Formula  Space group  System  Theory  Surface energy σ [J/m^2]
HfCoAl  P-62m  (10-10) surface plane, 17.7 Å film  PET-OMat-S (machine-learned potential)  1.97
Sc3Ir2In3  P-62m  (10-10) surface plane, 12.8 Å film  GGA-PBEsol  1.70